Simulation summary

At the LDA level, AlIn$_2$Ga$_3$N$_6$ (C2/m, no. 12) (remark: doubtful: it includes the strain energy of another functional's geometry) shows a mixing enthalpy with respect to R$\bar{3}$m InGaN$_2$ and R$\bar{3}$m AlGaN$_2$ of 48.57 meV/atom.